First-principles data

magnesium germanium nitride (space group R-3m, no. 166), (10-10) face, thickness t = 5.1 Å by PBE+D3 -> WF 3.62 eV